First-principles data

RPBE//rev-vdW-DF2 run on atomic hydrogen adsorbed on the Mo(110) surface with 2.3 preadsorbed acetylacetonate ligands per nm², 1.75 nm² cell, acac: acetylacetonate (remark: the same calculation in rev-vdW-DF2 missed its lab check on clean surfaces; the layer has a lower arrangement that the search missed; the clean surface's cell may differ in width) finished: shift in adsorption energy vs. the clean surface (positive if weaker) = 0.17 eV
optB88-vdW//rev-vdW-DF2 run on N₂O adsorbed on Ru(0001) precovered with trimethylenemethane at 2.9 per nm², 1.02 nm² cell, tmm: trimethylenemethane (remark: the same calculation in rev-vdW-DF2 missed its lab check on clean surfaces; an adsorbed state may be short-lived) finished: shift in adsorption energy vs. the clean surface (positive if weaker) = 0.17 eV